First-principles data

| crystal | system | method | Eckart tunnelling factor κ at 100 °C for the highest TS | Eckart tunnelling factor κ at 200 °C for the highest TS | Eckart tunnelling factor κ at 300 °C for the highest TS | Eckart tunnelling factor κ at 400 °C for the highest TS |
|---|---|---|---|---|---|---|
| the gas-phase abstraction Ru(CH2CHCHCH2)(PhEt) + Cl → Ru(cyclo[C(CHCH3)CHCHCHCHCH])(CH2CHCHCH2) + HCl | PhEt: ethylbenzene | ωB97M-V//ωB97X-D3(BJ) | 1 | 1 | 1 | 1 |
| gas-phase reaction Hf(N(CH3)2)3Cp + cyclo[OSiH2OSiH2] → Hf(OSiH2OSiH2N(CH3)2)(N(CH3)2)2Cp | second reactant: a molecular model of a siloxane ring of two Si; surface modeled: silica | ωB97M-V//ωB97X-D3(BJ) | 1 | 1 | 1 | 1 |
| the gas-phase silylation ZrF4 + Si2H6 → Zr(SiH3)F3 + SiH3F | - | ωB97M-V//ωB97X-D3(BJ) | 1 | 1 | 1 | 1 |
| gas-phase abstraction reaction of AlF₃ with SiH₃ to give AlF₂ and SiH₃F | - | ωB97M-V//ωB97X-D3(BJ) | 1 | 1 | 1 | 1 |
| gas-phase protolysis Ni(acac)2 + HCl → Ni(acac)Cl + Hacac | Hacac: acetylacetone (enol), acac: acetylacetonate | ωB97M-V//ωB97X-D3(BJ) (ωB97X-V for some structures) | 1 | 1 | 1 | 1 |
| gas-phase proton-transfer reaction Rh(CH₂CHCH₂)(CO)₂ + HCOOH → Rh(HCOO)(CO)₂ + CH₃CHCH₂ | - | ωB97M-V//ωB97X-D3(BJ) | 5.1 | 2.6 | 1.9 | 1.6 |
| bimolecular gas-phase abstraction step H + SiF₄ → SiF₃ + HF | - | ωB97M-V//ωB97X-D3(BJ) | 1.6 | 1.3 | 1.2 | 1.1 |
| oxidative addition of SiH₂Cl₂ to Ir(acac)(CO)₂ to form Ir(SiH₂Cl)(acac)Cl(CO)₂ in the gas phase | acac: acetylacetonate | ωB97M-V//ωB97X-D3(BJ) | 1 | 1 | 1 | 1 |